Computed values

Within ωB97M(2) with measured sublimation enthalpies and rev-vdW-DF2's formation energy of the solid, the reaction 2 Ni(tmeda)Cl2(g) + 8/7 SiH3CH3(g) → Ni2Si(s) + 2 tmeda(g) + 1/7 SiCl4(g) + 8/7 CH3(g) + 24/7 HCl(g) (tmeda: tetramethylethylenediamine) (remark: the same calculation in ωB97M-V missed its lab check) is found to have a ΔH_r at 298 K of 3.09 eV.
the gas-phase ion-pair formation e⁻ + EtCpH → C7H9⁺ (SMILES C[CH]C1=CC=CC1) + H⁻ + e⁻ (parent molecule: 1-ethylcyclopentadiene) was studied in B2GP-PLYP-D3(BJ)//ωB97X-D3(BJ) (remark: not checked against measurements), where its E_th (thermochemical, 0 K) equals 9.22 eV.
Within HSE06, an O vacancy near the interface of SiO2 on the polar faces of GaN (0.7 Å into the amorphous SiO2 from interface 1, the Ga face, (0001), of GaN against SiO2, at a site bonded to 2 Ga + 1 Si) (remark: one site in one model; one charge is only metastable; includes a wider rearrangement of the stack; this method missed its lab check; includes rebonding) is found to have an optical (vertical) defect level for charge -2 → -1, referenced to the valence band edge of GaN of 2.19 eV, an E_relax after vertical transition (-2 → -1) of 1.69 eV and a ΔQ (-1/-2) of 16.0 amu^½ Å.
Within transition-state theory on rev-vdW-DF2//r2SCAN+rVV10, the reaction [C4H9S]* + Ru(EtCp)2 → EtCp* + [C4H9S]Ru(EtCp) (Ru(EtCp)2 = bis(ethylcyclopentadienyl)ruthenium) at a full inhibitor layer of butanethiol (bound by BuSH → C4H9S* + ½ H2; 5.7 per nm²), less one molecule per cell, on bare Ru(0001) slab (A = 1.57 nm², P = 10 Pa) (remark: not checked against measurements; an inhibitor lifts off the surface, over an unknown barrier; from a constrained structure, not a true saddle; includes a rearrangement of the surface; its electronic state is in doubt; the top may be a constrained point on the way into the layer; with estimated vibrations) is found to have a log10 of the first-order rate constant for reaction of the adsorbed species, in s⁻¹, at 250 °C of -15.1.
Within HSE06 + Boltzmann transport with a constant mean free path, SnP3 in R-3m (r2SCAN structure) (remark: the same calculation in r2SCAN missed its lab check) is found to have an ordinary low-field Hall coefficient R_H for B ∥ a at 295 K (negative for electrons) of -3.23 ×10⁻¹⁰ m³/C, an ordinary weak-field Hall coefficient at 295 K with the field along the c axis (negative for electron-like carriers) of -0.554 ×10⁻¹⁰ m³/C and a 295 K ordinary Hall coeff. (low field, avg. over directions, − for electrons, + for holes) of -2.34 ×10⁻¹⁰ m³/C.
A self-supporting film (orientation (110), thickness 0.68 nm) of tetragonal tungsten disilicide in I4/mmm, No. 139 (d = 3 ML, current parallel to [1-1-1], T = 300 K) was studied in PBEsol on rescaled r2SCAN geometries (remark: not checked against measurements), where its ballistic conductance per unit width for a Fermi level shift of -0.2 eV equals 9.20 G₀/nm, its ballistic conductance per unit width for a Fermi level shift of -0.1 eV equals 8.61 G₀/nm, its ballistic conductance per unit width for a Fermi level shift of +0.1 eV equals 5.03 G₀/nm and its ballistic conductance per unit width for a Fermi level shift of +0.2 eV equals 3.86 G₀/nm.
the aqueous half-reaction [Ru(NH2OH)(H2O)5]³⁺ + e⁻ ⇌ [Ru(NH2OH)(H2O)5]²⁺ (ligand, in any protonation state: hydroxylamine) was studied in ωB97M-V/SMD//B3LYP-D4 with 12 explicit outer waters (remark: the method's mean absolute error on like measurements is 0.19 V), where its standard redox potential (vs. SHE) equals 0.43 V.
The reaction O-H* + SiMe2(C2H4CF3)(NMe2) → O-SiMe2(C2H4CF3)* + HNMe2 (SiMe2(C2H4CF3)(NMe2) = (dimethylamino)dimethyl(3,3,3-trifluoropropyl)silane) on amorphous Al2O3 surface with an OH density of 7.2 nm⁻² (A = 1.11 nm², P = 10 Pa) was studied in transition-state theory on r2SCAN+rVV10 (remark: this method missed its lab check on sticking probabilities; a higher saddle may lie on the way; one patch of a glass that a learned potential made; the saddle covers only part of the step; the slab has a lower form), where its log10 of the net rate per site in s⁻¹ at 150 °C, ignoring competing reactions equals 0.6, its log10 of the net rate per site in s⁻¹ at 250 °C, ignoring competing reactions equals -0.6, its log10 of the net rate per site in s⁻¹ at 350 °C, ignoring competing reactions equals -1.4 and its log10 of the net rate per site in s⁻¹ at 450 °C, ignoring competing reactions equals -2.0.
Within r2SCAN, the perfect 0° (screw) dislocation in cubic boron arsenide in F-43m, No. 216 (dislocation with b = 1/2⟨110⟩ lying along ⟨110⟩, lowest-lying core structure located, periodic dipole model, 17 Å between cores) (remark: not checked against measurements) is found to have a d_min(B-As) at the core of 1.99 angstrom, a maximum B–As bond length at the dislocation core of 2.23 angstrom, an As–As bond distance in the core of 2.61 angstrom and a B–B bond distance in the core of 1.82 angstrom.
Within r2SCAN+rVV10, a full inhibitor layer of hexanethiol (bound by HexSH + OH* → C6H13S* + H2O) on amorphous SiO2 with 4.1 OH per nm² (1.45 nm² cell, 3.4 molecules per nm²) (remark: this method missed its lab check on layers' densities and losses; one patch of a glass that a learned potential made; the full layer is unfavourable at 200 °C and 100 Pa; the slab has a lower form; this layer may not form) is found to have a mean energy of reaction per molecule of 0.26 eV and an energy change on re-adsorption of the most loosely bound inhibitor molecule of 0.35 eV.
the gas-phase dissociation Ir(acac)(CO)2 → Ir(CO)2 + acac (acac: acetylacetonato) was studied in B2GP-PLYP-D3(BJ)//ωB97X-D3(BJ) (remark: not checked against measurements), where its bond dissociation energy (BDE) at 0 K equals 4.78 eV.
gaseous TiF4(C2H4)⁻ (doublet, in loosely held pieces, anion of: (ethylene)tetrafluorotitanium) was studied in ωB97X-D3(BJ), where its stockholder (Hirshfeld) charge on Ti equals 0.48 e, its minimum Hirshfeld atomic charge q(F) equals -0.36 e, its most positive F net atomic charge by Hirshfeld partitioning equals -0.34 e, its net Hirshfeld spin population at the Ti site equals 0.90, its minimum Hirshfeld atomic spin population ρ_s(F) equals 0.02 and its most positive spin population of an individual fluorine atom from Hirshfeld analysis equals 0.03.